First-principles data

Crystal, Space group, Case, Method, Remark, Result
Pt6MnMg5, Immm, -, PBEsol+DMFT, -, largest lasting moment of a d shell in the paramagnet 3.962 μB; largest instantaneous moment of a d shell 4.053 μB
WTa2ZrC4, C2/m, -, DFT (PBEsol), -, calculated band gap 0.00 eV
BaCuGa2, Cmcm, -, hybrid DFT (HSE06), -, density of states within about 0.4 eV of the Fermi level 0.360 states/eV per atom
ZnTl2F4, I4/mmm, "(100) slab, 10.3 Å thick film", DFT (r2SCAN), -, ionization energy 6.32 eV
Mo3Zr2Ge4, P2_1/c, "(100) slab, 12.8 Å thick film", hybrid DFT (HSE06), -, calculated band gap 0.00 eV
alpha-TeO2, P41212, "V substituting for Te, 1 in 8", DFT (PBEsol), -, net spin moment of the cell 1 μB; largest spin moment on one atom 0.680 μB
Ag2GeTe3, Cmc2_1, "(110) slab, 6.6 Å thick film", DFT (PBEsol), -, calculated smallest direct gap 0.942 eV
NbSr6O8, I4/mmm, "S_{O} defect (6-fold site), site fraction 1/16", r2SCAN+D3(BJ), -, substitution energy 3.15 eV
Cr2ZnTe4, Fd-3m, -, r2SCAN+rVV10, -, density of states within about 0.4 eV of the Fermi level 0.138 states/eV per atom; spin polarisation near the Fermi level 74.13 %; largest spin moment on one atom 3.235 μB
Mg3MoO6, R3, "neutral Mo vacancy, 70-atom cell", DD-RSH-CAM, doubtful, calculated widest gap near the Fermi level 4.043 eV
Ni3Pd, R-3m, "(11-20) slab, 6.4 Å thick film", DFT (PBEsol), -, magnetic moment 0.62 μB per atom
Hg4Cd2ZnSTe6, Cm, -, Stillinger-Weber (force field), -, transverse speed of sound in a polycrystal 1.592 km/s; elastic Debye temperature 168.1 K
ordered Ba1.5Sr1.5Sn0.5Ge1.5Pb, C2, -, DFT (r2SCAN), -, mean distance from Sn to its 2 nearest neighbours 2.814 Å; mean distance from Pb to its 2 nearest neighbours 2.897 Å
Al2S2Te, C2/m, -, r2SCAN+D3(BJ), -, bulk modulus 29 GPa
AuTa8, I4/mmm, "(110) slab, 13.6 Å thick film", hybrid DFT (HSE06), -, density of states within about 0.2 eV of the Fermi level 0.783 states/eV per atom
ordered CaSn0.5Ge0.5Te2, P2/m, -, DFT (r2SCAN), -, lattice constant a 7.715 Å; lattice constant b 4.448 Å; lattice constant c 7.773 Å
KGeH3, Pm, -, hybrid DFT (HSE06), -, calculated widest gap near the Fermi level 3.467 eV; calculated gap between filled and empty levels 3.467 eV
ordered Zr0.625Ti0.375N, Cmm2, -, optPBE-vdW, -, density of states within about 0.4 eV of the Fermi level 0.396 states/eV per atom
SnGaIr2Sr, P4/nmm, -, DFT (r2SCAN), -, density of states within about 0.4 eV of the Fermi level 0.409 states/eV per atom
Sc5GeS4, I4/m, "(110) slab, 11.7 Å thick film", r2SCAN+D3(BJ)-ATM, -, work function 2.60 eV
pyrite-type ZnSe2, Pa-3, -, DFT (PBEsol), -, calculated band gap 0.68 eV
Al3YLa4O12, P-1, -, MACE-MPA-0 (machine-learned potential), -, shear modulus (Hill average) 83.62 GPa; Young's modulus (Hill average) 213.4 GPa; highest zone-centre vibration of the computed cell 703.3 cm⁻¹; energy of mixing from LaYO3 and LaAlO3 in the Pnma structure 66.01 meV/atom; Poisson's ratio (Hill average) 0.276; longitudinal speed of sound in a polycrystal 6.605 km/s
NiIr5La8, I-4, "V_{Ir}⁰ defect (site 1 of 2), 28-atom simulation cell", DFT (r2SCAN), -, density of states within about 0.4 eV of the Fermi level 0.616 states/eV per atom
BiIn2Ni2, P3m1, "Ag_{Bi} defect, site fraction 1/6", r2SCAN+SOC, -, density of states within about 0.4 eV of the Fermi level 0.435 states/eV per atom